[r²SCAN] Tc8RhGe (space group Amm2): magnetic moment = 0.00 μB/atom
[HSE] Al2HfS4 (space group P3m1): calculated least direct gap = 2.14 eV
[HSE] FeB2O4 (space group I-4): electronic permittivity = 3.35, lowest optical vibration at Γ = 167 cm⁻¹, highest vibration at Γ, with the longitudinal shift = 1203 cm⁻¹, width of negative permittivity between 770 and 1250 cm⁻¹ = 190 cm⁻¹
[r2SCAN+rVV10] K2AgAu2 (space group Imm2): density = 7.21 g/cm³, energy above competing phases = 13 meV/atom, cohesive energy = 2.73 eV/atom, states at Fermi level = 0.22 per eV per atom
[r2SCAN+rVV10] CoNiBe2 (space group P4/mmm): calculated band gap = 0.00 eV
[Boltzmann equation in r2SCAN] SrMnO3 (space group Pm-3m), temperature: 300: mean width of the phonons, as a share of their frequency, in r2SCAN at 300 K = 2.9 %, share of the lattice thermal conductivity that is tunnelling between modes at 300 K by the Boltzmann equation in r2SCAN = 5.51 %
[r2SCAN+rVV10] (C2H6)(CH4)(HCl)2(PBrF2) (space group P1): volume = 13.3 Å³/atom
[r2SCAN+rVV10] MgCd2PI3 (space group Pm): formation energy = -0.67 eV/atom
[HSE] GeSi8 (space group P21/m): calculated least direct gap = 1.29 eV, calculated band gap with spin-orbit coupling = 1.21 eV, density = 2.63 g/cm³, energy above competing phases = 36 meV/atom
[HSE] Cu3PaSe4 (space group P-43m): volume = 26.7 Å³/atom
[r²SCAN] Hf2MoRe (space group Fm-3m) (remark: the magnetic order is undecided): largest atomic moment = 0.26 μB, magnetisation = 0.07 T, size of the spin polarisation at Fermi level = 17 %, lead of parallel spins over the best other order = 2 meV per magnetic atom
[r²SCAN] orthorhombic CrB: magnetic moment = 0.00 μB/atom
[AMSET without the carriers' screening of phonons (r2SCAN's bands fitted to HSE06's, with spin-orbit coupling)] CsScTe2 (space group R-3m), temperature: 900, bands: hse06, carriers: electrons, doping: 19: mobility of electrons at 900 K by AMSET = 6 cm²/(V s), mobility of electrons at 900 K by AMSET along the second-best axis = 7 cm²/(V s), share of polar phonons in the pure crystal's scattering of electrons at 900 K = 97 %, rate at which polar phonons scatter electrons in the pure crystal at 900 K = 435.5 per ps, mobility with 10¹⁹ electrons per cm³ at 900 K by AMSET = 6 cm²/(V s), conductivity with 10¹⁹ electrons per cm³ at 900 K by AMSET = 9 S/cm
[HSE] Cs4ZnSnBi2Te2 (space group P-4m2): magnetic moment = 0.00 μB/atom
[HSE] PbGa2O5 (space group Cmcm): magnetic moment = 0.00 μB/atom
[r2SCAN+rVV10] SrSe2 (space group I4/mcm): magnetic moment = 0.00 μB/atom
[Boltzmann transport with scattering in proportion to the density of states (r2SCAN's bands fitted to HSE06's, with spin-orbit coupling)] Ag3SbTe4 (space group I-42m), temperature: 300, bands: hse06: Seebeck coefficient without doping at 300 K, with scattering in proportion to the density of states = -32 μV/K
[r2SCAN, averaged at 300 K, over all directions] Ca3Al2Ge3O12 garnet: mean hole mass = 7.48 mₑ
[r²SCAN] Mg2AlVO6 (space group R3): calculated band gap = 2.42 eV
[r2SCANh] BeThO3 (space group Pm-3m): volume = 9.6 Å³/atom
[r2SCAN+U] MgNi3CoO8 (space group P-1): volume = 10.1 Å³/atom
[Meep, on r2SCAN] BaRe2Si2 (space group Fddd): contrast of the mask's dense lines = 95.8 %, mask's difference in best focus between two pitches = 6.2 nm
[r²SCAN] Zr2CN(001) surface (space group I41/amd): work function = 2.79 eV
[rev-vdW-DF2] CsAu3 (space group P-62m): density = 9.43 g/cm³, energy above competing phases = 35 meV/atom, states at Fermi level = 0.31 per eV per atom